When CaPt2AlSi (calcium platinum aluminum silicide) (space group I-4m2, No. 119) is calculated with r2SCAN, the reflectance (λ = 450 nm) is 55 %, the reflectance (λ = 550 nm) is 71 %, the reflectance (λ = 633 nm) is 74 % and the reflectance (λ = 650 nm) is 74 %.
We ran r2SCAN+U shifted to the HSE06 gap on CrBa2O3Cl (space group P4/nmm, No. 129) and found that its static refractive index n(0) is 1.98, its optical dielectric constant is 3.92, its index of refraction n for 589 nm light is 2.03, its long-wavelength birefringence is 0.018, its birefringence at 589 nm is 0.040 and its νd is 23.
When Ti2Pd3Au6 (space group C2/m) is calculated with r2SCAN, the Fermi-level density of states is 0.44 per eV per atom.
When ordered Cs0.5Na0.5MgSb (space group P4mm, No. 99) is calculated with r2SCAN+rVV10, the conduction-band effective mass is 0.21 m0.
When Zr3TiNb3N8 (zirconium titanium niobium nitride) (space group R-3m, No. 166) is calculated with r2SCAN, the mean net atomic charge of Zr from Bader analysis is 2.13 e, the mean net atomic charge of Ti from Bader analysis is 1.89 e, the mean net atomic charge of Nb from Bader analysis is 2.00 e and the mean net atomic charge of N from Bader analysis is -1.79 e.
We ran r2SCAN on Ca5Pd2Sn (space group I4/mcm) and found that its mean net atomic charge of Ca from Bader analysis is 1.28 e, its mean net atomic charge of Pd from Bader analysis is -1.90 e and its mean net atomic charge of Sn from Bader analysis is -2.60 e.
When Ca2AuP (calcium gold phosphide) (space group P2_1/m, No. 11) is calculated with r2SCAN shifted to the HSE06 gap, the static refractive index n(0) is 3.50, the optical dielectric constant is 12.3, the index of refraction n for 589 nm light is 4.40, the long-wavelength birefringence is 0.065, the birefringence at 589 nm is 1.206 and the E_onset (direct absorption, α = 1/μm) is 1.38 eV.
When MnCu2AsO6 (space group P1, No. 1) is calculated with r2SCAN+U, the 3d orbital population per Cu atom (occupied states) is 9.2, the occupied Cu 3d band centre relative to the VBM is -3.58 eV, the 3d orbital population per Mn atom (occupied states) is 4.9, the occupied Mn 3d band centre relative to the VBM is -3.71 eV, the 4s orbital population per As atom (occupied states) is 0.7 and the occupied As 4s band centre relative to the VBM is -10.19 eV.
We ran r2SCAN on CsRh(SeO4)2 (space group P-3) and found that its electron mass m* in the basal (ab) plane is 4.0 m0 and its electron mass parallel to the c-axis is 19 m0.
When CrBaIO6 (space group P312, No. 149) is calculated with r2SCAN shifted to the HSE06 gap, the no(589 nm) is 1.93 and the index of refraction for c-polarized light (589 nm) is 1.82.
When the Y-Pd-In compound Y2Pd2In (space group Cmmm, No. 65) is calculated with r2SCAN, the formation energy per atom is -0.90 eV atom⁻¹.
We ran r2SCAN on Ca3Hf2TaN6 (space group C2/m) and found that its bare intraband plasma frequency ħω_p is 3.63 eV, its minimum unscreened plasma energy over polarizations is 3.25 eV, its energy of the lowest plasmon mode is 1.44 eV, its transparency bandwidth above the plasmon resonance is 1.06 eV, its solar absorptance of an opaque sample is 64 % and its daylight transmittance of a 10 nm film is 87 %.
We ran r2SCAN+rVV10 on RbNa2Bi (space group Pmmn) and found that its distance to the convex hull is 15 meV atom⁻¹, its crystal binding energy relative to isolated atoms is 1.90 eV atom⁻¹, its ρ is 3.80 g/cm^3 and its spin-orbit-corrected formation energy per atom is -0.482 eV atom⁻¹.
When C13H13O5PW (space group P-1) is calculated with HSE06, the calculated band gap Eg is 3.74 eV.
We ran r2SCAN on Cu3Au-type InMg3 (remark: metallic, and in good metals electrons carry most of the heat) and found that its electronic part of the thermal conductivity at 300 K derived from the electrical resistivity via the W–F law is 120 W/(m K), its B/G is 1.88, its longitudinal speed of sound is 4.66 km s⁻¹, its shear sound velocity is 2.60 km s⁻¹, its average elastic wave velocity vm is 2.90 km s⁻¹, its Debye characteristic temperature is 307 K and its theoretical minimum κL is 0.69 W/(m K).
We ran r2SCAN on SrCaGe3 (strontium calcium germanide) (space group Cmcm, No. 63) and found that its Sr 4d partial density of states at the Fermi level per eV per Sr atom is 0.22, its Ca 3d partial density of states at the Fermi level per eV per Ca atom is 0.27, its Ge 4s partial density of states at the Fermi level per eV per Ge atom is 0.055 and its Ge 4p partial density of states at the Fermi level per eV per Ge atom is 0.29.